Task: estimate the r2SCAN meta-GGA result for orthorhombic Ti4C2Se (Cmcm).
Answer: average net Bader charge per Ti atom 1.42 e, average net Bader charge per C atom -2.10 e and average net Bader charge per Se atom -1.47 e

Q: What does r2SCAN meta-GGA give for tetragonal ScZrGa (I4mm)?
A: The N(E_F) is 0.64 per eV per atom.